DFT results

## zinc-blende ZnS in F-43m, -2% biaxial strain in the (111) plane
HSE06 results
theoretical smallest valence-to-conduction band gap at the same k-point: 2.973 eV
measured: unstrained ZnS (sphalerite, F-43m): band gap = 3.6 eV